Computed values

1. IrF3 (C2/m): r2SCAN+rVV10 calculated band gap Eg 2.07 eV
2. LaY2Mg3Rh2Pt (Amm2): r2SCAN C44 27.6 GPa, C55 42.2 GPa, C66 40.8 GPa
3. cubic MnCrWV (F4̄3m): r2SCAN average V Bader charge 0.87 e, average W Bader charge -0.48 e, average Cr Bader charge 0.04 e, average Mn Bader charge -0.42 e
4. rhombohedral Nb₆C₃N (R3): r2SCAN C_abs/V of a small sphere in water (400–700 nm) 12 μm²/μm³, C_abs/V of a small sphere in water (700–1350 nm) 4.0 μm²/μm³
5. orthorhombic NH₄Al(CO₃)(OH)₂ (Pnma): r2SCAN+rVV10 C44 8.5 GPa, C55 25.8 GPa, C66 6.3 GPa
6. monoclinic Ga₉Pd₃La₂ (C2/c): r2SCAN bulk resistivity times mean free path along the axis where the product is largest 27.9 ×10⁻¹⁶ Ω m²
7. monoclinic Al₇Ti₃ (C2/m): r2SCAN C11 233 GPa, C12 65.1 GPa, C13 46.3 GPa, C22 214 GPa, C23 74.5 GPa, C33 234 GPa
8. hexagonal Rh₃LaB₂ (P6/mmm): r2SCAN elastic shear modulus 96.7 GPa, modulus of elasticity 252 GPa, Poisson's ratio 0.30, density 9.52 g/cm3, K 209 GPa, elastic anisotropy index Aᵁ 0.63
9. tetragonal Y₄AsSe₃ (I4/mmm): r2SCAN elastic shear modulus 45.2 GPa, modulus of elasticity 115 GPa, Poisson's ratio 0.27, density 5.75 g/cm3, K 82.5 GPa, elastic anisotropy index Aᵁ 1.7
10. C4H8Br4O2Sn (Pbcn): r2SCAN+rVV10 mh* along c 1.8 m_0, mh* along a 9.2 m_0, hole effective mass along b 26 m_0
11. rhombohedral Cu₂RbSbBr₆ (R3̄): r2SCAN+rVV10 electric field gradient Vzz at Br 22.0 ×10²¹ V/m², quadrupole asymmetry parameter for bromine 0.95, Br quadrupolar coupling constant CQ (absolute value) 164 MHz, frequency of the uppermost Br NQR line 93.4 MHz
12. monoclinic PtCo₆Fe (C2/m): r2SCAN N(EF) 0.81 per eV per atom
13. hexagonal NiYSb (P6₃/mmc): HSE06 calculated band gap Eg 0.00 eV
14. tetragonal In₁₀NiLa₂ (I4/mmm): r2SCAN hyperbolic window width 0.00 eV, average imaginary part of the interband relative permittivity (800–2500 nm) 41
15. triclinic PdTeI₂ (P1̄): r2SCAN+rVV10 valence-band hole effective mass at an angle of 22° to the reciprocal axis a* 0.48 m_0, effective mass of holes at 23° to the ac-plane normal 1.2 m_0, mh* (14° from c) 1.8 m_0
16. tetragonal Ru₃CoCa₂Ge₄ (P4̄m2): r2SCAN volume per atom 17.6 Å^3/atom
17. Ba2CaSeO6 (Fm-3m): r2SCAN C11 229 GPa, C12 70.7 GPa, C44 72.5 GPa
18. LaNiIn (P-62m): r2SCAN minimum nickel–indium bond distance d_min 2.72 Å, minimum lanthanum–nickel bond distance d_min 3.04 Å
19. Y4PtAg3 (Pmm2): r2SCAN intensity reflection coefficient at 450 nm 44 %, intensity reflection coefficient at 550 nm 51 %, intensity reflection coefficient at 633 nm 63 %, intensity reflection coefficient at 650 nm 65 %
20. In4SbTe3 (I4/mmm): r2SCAN+rVV10 volume per atom 29.0 Å^3/atom
21. BaCa2Ti2H14 (I4/mmm): r2SCAN in-plane (ab) hole effective mass 0.97 m_0
22. RbAcW2O8 (C2/m): r2SCAN formation enthalpy -2.78 eV per atom
23. monoclinic ordered Hg₀.₅Cd₀.₅Cl₂ (C2/m): r2SCAN+rVV10 volume per atom 25.0 Å^3/atom
24. orthorhombic Ir₃La₂Si₅ (Ibam): r2SCAN bulk resistivity times mean free path along the axis where the product is largest 40.5 ×10⁻¹⁶ Ω m²